Calculated properties

TaC (Fm-3m), in tension along [110], other stresses relaxed / r²SCAN / distance between the Ta-C neighbours that the load stretches most (at 0% tensile strain): 2.231 Å / distance between the Ta-C neighbours that the load stretches most (at 1% tensile strain): 2.238 Å / distance between the Ta-C neighbours that the load stretches most (at 2.5% tensile strain): 2.249 Å / distance between the Ta-C neighbours that the load stretches most (at 5% tensile strain): 2.269 Å / distance between the Ta-C neighbours that the load stretches most (at 7.5% tensile strain): 2.290 Å